{"formula": "Rb2GdGaSi4O12", "sg": "C2/c", "xc": "r²SCAN", "Ga quadrupolar coupling constant CQ (absolute value) [MHz]": 11.4, "frequency of the uppermost Ga NQR line [MHz]": 5.93}
{"formula": "monoclinic F5InZn", "sg": "C2/c", "xc": "r²SCAN", "In quadrupolar coupling constant CQ (absolute value) [MHz]": 154, "frequency of the uppermost In NQR line [MHz]": 25.3}
{"formula": "SrCo2Al3", "sg": "Cmcm", "xc": "r²SCAN", "Co quadrupolar coupling constant CQ (absolute value) [MHz]": 15.3, "frequency of the uppermost Co NQR line [MHz]": 3.29}
{"formula": "rhombohedral AlCr6Sn", "sg": "R-3", "xc": "r²SCAN", "Al quadrupolar coupling constant CQ (absolute value) [MHz]": 5.58, "frequency of the uppermost Al NQR line [MHz]": 1.67, "Vzz(Sn) [×10²¹ V/m²]": 6.59, "asymmetry parameter of the electric field gradient at Sn": 0.00}
{"formula": "TlCdAlF6", "sg": "Imma", "xc": "r²SCAN", "Al quadrupolar coupling constant CQ (absolute value) [MHz]": 5.46, "frequency of the uppermost Al NQR line [MHz]": 1.64}
{"formula": "orthorhombic B2LuRu", "sg": "Pnma", "xc": "r²SCAN", "Ru quadrupolar coupling constant CQ (absolute value) [MHz]": 65.1, "frequency of the uppermost Ru NQR line [MHz]": 17.6, "Vzz(B) [×10²¹ V/m²]": 0.38, "asymmetry parameter of the electric field gradient at B": 0.81, "B quadrupolar coupling constant CQ (absolute value) [MHz]": 0.370, "frequency of the uppermost B NQR line [MHz]": 0.204}
{"formula": "hexagonal CuSiTi", "sg": "P-62m", "xc": "r²SCAN", "Cu quadrupolar coupling constant CQ (absolute value) [MHz]": 1.64, "frequency of the uppermost Cu NQR line [MHz]": 0.833}
{"formula": "tetragonal CuGaS4Sn", "sg": "I-4", "xc": "r²SCAN", "Ga quadrupolar coupling constant CQ (absolute value) [MHz]": 0.400, "frequency of the uppermost Ga NQR line [MHz]": 0.200, "Vzz(Sn) [×10²¹ V/m²]": -0.31, "asymmetry parameter of the electric field gradient at Sn": 0.00, "Vzz(S) [×10²¹ V/m²]": -12.6, "asymmetry parameter of the electric field gradient at S": 0.80}
{"formula": "trigonal B2F8InMn", "sg": "P-3m1", "xc": "r2SCAN+U", "In quadrupolar coupling constant CQ (absolute value) [MHz]": 816, "frequency of the uppermost In NQR line [MHz]": 136, "Vzz(B) [×10²¹ V/m²]": -0.41, "asymmetry parameter of the electric field gradient at B": 0.00, "B quadrupolar coupling constant CQ (absolute value) [MHz]": 0.401, "frequency of the uppermost B NQR line [MHz]": 0.200}
{"formula": "Ti4MnPd", "sg": "P4/mmm", "xc": "r²SCAN", "Pd quadrupolar coupling constant CQ (absolute value) [MHz]": 125, "frequency of the uppermost Pd NQR line [MHz]": 37.4}
{"formula": "orthorhombic B10NiTh2", "sg": "Pbam", "xc": "r²SCAN", "Ni quadrupolar coupling constant CQ (absolute value) [MHz]": 9.51, "frequency of the uppermost Ni NQR line [MHz]": 4.90}
{"formula": "orthorhombic InLa2Pd2", "sg": "Immm", "xc": "r²SCAN", "Pd quadrupolar coupling constant CQ (absolute value) [MHz]": 246, "frequency of the uppermost Pd NQR line [MHz]": 73.7, "Vzz(In) [×10²¹ V/m²]": 2.27, "asymmetry parameter of the electric field gradient at In": 0.32, "In quadrupolar coupling constant CQ (absolute value) [MHz]": 42.4, "frequency of the uppermost In NQR line [MHz]": 7.00}
{"formula": "orthorhombic Ge6TaV2", "sg": "C222", "xc": "r²SCAN", "V quadrupolar coupling constant CQ (absolute value) [MHz]": 1.50, "frequency of the uppermost V NQR line [MHz]": 0.314}
{"formula": "Rb3CaNi2F9", "sg": "P-3m1", "xc": "r2SCAN+U", "Ni quadrupolar coupling constant CQ (absolute value) [MHz]": 0.141, "frequency of the uppermost Ni NQR line [MHz]": 0.070}
{"formula": "InSn4Bi", "sg": "C2/m", "xc": "r²SCAN", "Bi quadrupolar coupling constant CQ (absolute value) [MHz]": 130, "frequency of the uppermost Bi NQR line [MHz]": 21.7}
{"formula": "orthorhombic InNi2Sr", "sg": "Pmma", "xc": "r²SCAN", "In quadrupolar coupling constant CQ (absolute value) [MHz]": 160, "frequency of the uppermost In NQR line [MHz]": 24.9}
{"formula": "Sc4GaAlN2", "sg": "P-6m2", "xc": "r²SCAN", "Al quadrupolar coupling constant CQ (absolute value) [MHz]": 19.5, "frequency of the uppermost Al NQR line [MHz]": 5.85, "Vzz(N) [×10²¹ V/m²]": 0.37, "asymmetry parameter of the electric field gradient at N": 0.00, "N quadrupolar coupling constant CQ (absolute value) [MHz]": 0.181, "frequency of the uppermost N NQR line [MHz]": 0.136}
{"formula": "monoclinic LiO4RbZn3", "sg": "Cm", "xc": "r²SCAN", "Li quadrupolar coupling constant CQ (absolute value) [MHz]": 0.281, "frequency of the uppermost Li NQR line [MHz]": 0.145}
{"formula": "rhombohedral niobium gallium carbide", "sg": "R-3m", "xc": "r²SCAN", "Ga quadrupolar coupling constant CQ (absolute value) [MHz]": 64.1, "frequency of the uppermost Ga NQR line [MHz]": 32.0, "Vzz(C) [×10²¹ V/m²]": 0.15, "asymmetry parameter of the electric field gradient at C": 0.00}
{"formula": "monoclinic MnO6PoSb", "sg": "Cc", "xc": "r2SCAN+U", "Sb quadrupolar coupling constant CQ (absolute value) [MHz]": 104, "frequency of the uppermost Sb NQR line [MHz]": 30.7, "Vzz(Po) [×10²¹ V/m²]": 16.6, "asymmetry parameter of the electric field gradient at Po": 0.54}
{"formula": "monoclinic B2Ca2O6Yb", "sg": "C2/m", "xc": "r²SCAN", "B quadrupolar coupling constant CQ (absolute value) [MHz]": 2.56, "frequency of the uppermost B NQR line [MHz]": 1.29}
{"formula": "orthorhombic potassium thiocyanate", "xc": "r²SCAN", "S quadrupolar coupling constant CQ (absolute value) [MHz]": 36.5, "frequency of the uppermost S NQR line [MHz]": 18.3}
{"formula": "rhombohedral IO6RbSr2", "sg": "R-3", "xc": "r²SCAN", "Sr quadrupolar coupling constant CQ (absolute value) [MHz]": 43.1, "frequency of the uppermost Sr NQR line [MHz]": 7.19, "Vzz(I) [×10²¹ V/m²]": -0.47, "asymmetry parameter of the electric field gradient at I": 0.00, "I quadrupolar coupling constant CQ (absolute value) [MHz]": 7.90, "frequency of the uppermost I NQR line [MHz]": 2.37}
{"formula": "monoclinic CaCd4Mg", "sg": "C2/m", "xc": "r²SCAN", "Mg quadrupolar coupling constant CQ (absolute value) [MHz]": 2.11, "frequency of the uppermost Mg NQR line [MHz]": 0.633}
{"formula": "orthorhombic C6H12CuN2O8", "sg": "Fdd2", "xc": "r2SCAN+rVV10", "Cu quadrupolar coupling constant CQ (absolute value) [MHz]": 78.4, "frequency of the uppermost Cu NQR line [MHz]": 39.3}
{"formula": "tetragonal AlCuMg30O32", "sg": "P4/mmm", "xc": "r²SCAN", "Al quadrupolar coupling constant CQ (absolute value) [MHz]": 2.05, "frequency of the uppermost Al NQR line [MHz]": 0.616}
{"formula": "orthorhombic EuPdPt", "sg": "Imma", "xc": "r²SCAN", "Pd quadrupolar coupling constant CQ (absolute value) [MHz]": 191, "frequency of the uppermost Pd NQR line [MHz]": 57.2}
{"formula": "tetragonal PRuSrZn", "sg": "P4/nmm", "xc": "r²SCAN", "Ru quadrupolar coupling constant CQ (absolute value) [MHz]": 72.1, "frequency of the uppermost Ru NQR line [MHz]": 21.6, "Vzz(Zn) [×10²¹ V/m²]": 1.03, "asymmetry parameter of the electric field gradient at Zn": 0.00, "Zn quadrupolar coupling constant CQ (absolute value) [MHz]": 3.05, "frequency of the uppermost Zn NQR line [MHz]": 0.914}
{"formula": "monoclinic CrCuO8W2", "sg": "C2/c", "xc": "r2SCAN+U", "Cr quadrupolar coupling constant CQ (absolute value) [MHz]": 2.98, "frequency of the uppermost Cr NQR line [MHz]": 1.52, "Vzz(W) [×10²¹ V/m²]": 19.8, "asymmetry parameter of the electric field gradient at W": 0.26}
{"formula": "tetragonal CuGa5Mg", "sg": "P4/mmm", "xc": "r²SCAN", "Cu quadrupolar coupling constant CQ (absolute value) [MHz]": 2.97, "frequency of the uppermost Cu NQR line [MHz]": 1.49}
{"formula": "rhombohedral NiO6Sr4", "sg": "R-3c", "xc": "r2SCAN+U", "O quadrupolar coupling constant CQ (absolute value) [MHz]": 8.01, "frequency of the uppermost O NQR line [MHz]": 2.39}
{"formula": "Y4GeSbSe2", "sg": "P2/m", "xc": "r2SCAN+rVV10", "Sb quadrupolar coupling constant CQ (absolute value) [MHz]": 29.9, "frequency of the uppermost Sb NQR line [MHz]": 8.46}